Computed values

r²SCAN predicts that Zr2AgAl (space group No. 123) (+1.5% uniaxial strain along [110]) has an average strain perpendicular to the loading direction of -0.478 %. r²SCAN+rVV10 predicts that tungsten(III) fluoride (WF3) (space group No. 12) (+1.6% biaxial strain in the (001) plane) has a strain-induced change in total energy of 6.579 meV/atom and a mean biaxial stress (tension positive) of 5.490 GPa.